Computed values

At the r²SCAN+rVV10 level, a Ti atom (in Cl3Ti; bonded to 3 Cl, and to 3 N of the surface) of the adsorbed product of the step N-H* + TiCl4 → N-TiCl3* + HCl on NH/TiN(111) (1 ML, bulk-continuation N sites) (1.08 nm⁻² coverage) (remark: an idealized termination; the product may have lower forms) shows a d_min(Ti–Cl) of 2.31 Å, a maximum Ti–Cl bond length of 2.43 Å, a shortest Ti–N bond length to the surface of 1.95 Å, a Ti-N bond length to surface (max) of 2.21 Å and a height along the surface normal, measured from the adsorbate-free slab's topmost heavy atom of 1.4 Å. At the r²SCAN+rVV10 level, a Ti atom (bonded to 4 Cl, and to 2 O of the surface) of intact adsorbed TiCl4 on Mo(110)-(2×1) with 0.5 ML of O in threefold hollow sites (0.89 nm⁻² coverage) (remark: partly dissociated, with a bond stretched by over 18%; at best metastable, as a reacted form is lower) shows a d_min(Ti–Cl) of 2.21 Å, a maximum Ti–Cl bond length of 2.69 Å, a shortest Ti–O bond length to the surface of 2.02 Å, a Ti-O bond length to surface (max) of 2.08 Å and a height along the surface normal, measured from the adsorbate-free slab's topmost heavy atom of 1.7 Å.